compound; symmetry; theory; result; experiment
1T-titanium(IV) telluride; -; optB86b-vdW; "mass per unit volume 6.34 g cm⁻³; energy relative to the most stable decomposition products -28 meV/atom; electronic DOS g(E_F) 0.50 per eV per atom"; density 6.26 g/cm³ (CdI2 type, X-ray diffraction)
CdZn3Sb8O16; P1; r²SCAN+rVV10; "mass per unit volume 5.85 g cm⁻³; cohesion energy 4.11 eV per atom"; -
Na2PtGe3; P63/mmc; r2SCAN; "mass per unit volume 7.03 g cm⁻³; energy relative to the most stable decomposition products 20 meV/atom; cohesion energy 3.56 eV per atom; electronic DOS g(E_F) 0.24 per eV per atom"; -
Sc4Hf3Ge2N10; P-3m1; r2SCAN; "mass per unit volume 7.49 g cm⁻³; energy relative to the most stable decomposition products 46 meV/atom; cohesion energy 6.38 eV per atom; electronic DOS g(E_F) 0.13 per eV per atom"; -
ordered SnSb0.5As0.5; R-3m; PBEsol; "mass per unit volume 7.01 g cm⁻³; energy relative to the most stable decomposition products 22 meV/atom; electronic DOS g(E_F) 0.39 per eV per atom"; -
Pr6OsTe2; P-62m; r²SCAN+rVV10; "mass per unit volume 8.04 g cm⁻³; energy relative to the most stable decomposition products -4 meV/atom; electronic DOS g(E_F) 0.83 per eV per atom"; -
GaAs5; Pbam; r²SCAN+rVV10; "mass per unit volume 5.16 g cm⁻³; energy relative to the most stable decomposition products 93 meV/atom; cohesion energy 3.11 eV per atom"; -
TbBiO3; R3c; HSE06; "mass per unit volume 8.32 g cm⁻³; energy relative to the most stable decomposition products 72 meV/atom"; -
Hf2Zr3Pt3; P63/mcm; r2SCAN; "mass per unit volume 12.79 g cm⁻³; energy relative to the most stable decomposition products 24 meV/atom; cohesion energy 6.76 eV per atom; electronic DOS g(E_F) 0.82 per eV per atom"; -
LiCa2AlSi2; Ibam; PBEsol; "mass per unit volume 2.28 g cm⁻³; energy relative to the most stable decomposition products -20 meV/atom; electronic DOS g(E_F) 0.15 per eV per atom"; -
ordered Mg0.5Hg0.125Cd0.375; I4/mmm; r2SCAN; "mass per unit volume 6.36 g cm⁻³; energy relative to the most stable decomposition products 16 meV/atom; cohesion energy 1.44 eV per atom; electronic DOS g(E_F) 0.31 per eV per atom"; -
Sr7Ru3O13; P4/mmm; r2SCAN; "mass per unit volume 5.75 g cm⁻³; energy relative to the most stable decomposition products 10 meV/atom; cohesion energy 5.37 eV per atom; electronic DOS g(E_F) 0.18 per eV per atom"; -
CuHgF5; C2/c; r²SCAN+U; "mass per unit volume 6.16 g cm⁻³; energy relative to the most stable decomposition products 13 meV/atom"; -
CsCuPSe3; P21/c; r2SCAN; "mass per unit volume 4.39 g cm⁻³; energy relative to the most stable decomposition products -31 meV/atom; cohesion energy 3.23 eV per atom"; -
Tl3TeO6; R3; r2SCAN; "mass per unit volume 8.52 g cm⁻³; energy relative to the most stable decomposition products 111 meV/atom; cohesion energy 3.40 eV per atom"; -
Hf2Nb9Tc; C2/m; r2SCAN; "mass per unit volume 9.80 g cm⁻³; energy relative to the most stable decomposition products 20 meV/atom; cohesion energy 6.48 eV per atom; electronic DOS g(E_F) 1.20 per eV per atom"; -
trifluorosulfonium tetrafluoroborate; P31c; r²SCAN+rVV10; "mass per unit volume 2.12 g cm⁻³; energy relative to the most stable decomposition products 21 meV/atom; cohesion energy 4.06 eV per atom"; -
Rb6O; C2/m; optB86b-vdW; "mass per unit volume 2.09 g cm⁻³; energy relative to the most stable decomposition products 25 meV/atom; electronic DOS g(E_F) 0.57 per eV per atom"; -
PdPb3Bi2; I4/mcm; optB86b-vdW; "mass per unit volume 11.11 g cm⁻³; energy relative to the most stable decomposition products 39 meV/atom; electronic DOS g(E_F) 0.53 per eV per atom"; -
Li4Ta3NbO12; R3; r2SCAN; "mass per unit volume 6.75 g cm⁻³; energy relative to the most stable decomposition products 1 meV/atom; cohesion energy 6.44 eV per atom"; -
HgGa2S2; P-3m1; r²SCAN+rVV10; "mass per unit volume 5.85 g cm⁻³; energy relative to the most stable decomposition products 74 meV/atom; cohesion energy 3.14 eV per atom"; -
Ge3Sb4Se9S3; R3c; r2SCAN; "mass per unit volume 4.91 g cm⁻³; energy relative to the most stable decomposition products 58 meV/atom; cohesion energy 3.08 eV per atom"; -
tin sesquiselenide; R-3; r2SCAN; "mass per unit volume 5.51 g cm⁻³; energy relative to the most stable decomposition products 106 meV/atom; cohesion energy 3.15 eV per atom"; -
Cu2MgTiO4; P2/m; r²SCAN+U; "mass per unit volume 4.83 g cm⁻³; energy relative to the most stable decomposition products 26 meV/atom"; -
Sr2La3C10; I4/mmm; r2SCAN; "mass per unit volume 4.47 g cm⁻³; energy relative to the most stable decomposition products 32 meV/atom; cohesion energy 6.32 eV per atom; electronic DOS g(E_F) 0.23 per eV per atom"; -
diarsenic triselenide; R-3m; r²SCAN+D4; "mass per unit volume 5.53 g cm⁻³; energy relative to the most stable decomposition products 43 meV/atom"; As2Se3 (amorphous): density 4.63 g/cm³
VMo8Fe; R3m; r2SCAN; "mass per unit volume 9.61 g cm⁻³; cohesion energy 5.41 eV per atom; electronic DOS g(E_F) 0.508 per eV per atom"; -
indium monochloride; Fm-3m; optB86b-vdW; "mass per unit volume 3.90 g cm⁻³; energy relative to the most stable decomposition products 51 meV/atom"; InCl (P213): density 4.19 g/cm³ (yellow form)
Sc2AsS; P4/mmm; r2SCAN; "mass per unit volume 4.27 g cm⁻³; energy relative to the most stable decomposition products 3 meV/atom; cohesion energy 5.33 eV per atom; electronic DOS g(E_F) 0.35 per eV per atom"; -
LiAgTe6; P1; r²SCAN+rVV10; "mass per unit volume 6.19 g cm⁻³; energy relative to the most stable decomposition products 61 meV/atom; cohesion energy 2.65 eV per atom"; -
CdZn2P2; P-3m1; r2SCAN; "mass per unit volume 5.58 g cm⁻³; energy relative to the most stable decomposition products 40 meV/atom; cohesion energy 2.35 eV per atom"; -
ordered MoGa1.5Al3.5; P321; r2SCAN; "mass per unit volume 5.38 g cm⁻³; cohesion energy 3.96 eV per atom; electronic DOS g(E_F) 0.166 per eV per atom"; -